crystal; space group; case; functional; result; experiment
GdOI; Fddd; -; PBE+U; largest on-site spin moment 6.850 μ_B; -
Be2CaGe2; #129; -; PBE+D3; electronic density of states near the Fermi level (within about 0.2 eV) 0.134 states/eV per atom; -
rutile GeO2; P42/mnm; -1.5% biaxial strain in the (001) plane; HSE06@PBE; computed smallest direct gap 3.106 eV; unstrained GeO2 (rutile, P42/mnm): band gap 4.68 eV
BN6Sc2Y3; #156; -; r2SCAN; reciprocal of the direction-averaged inverse hole effective mass 0.396 m_0; -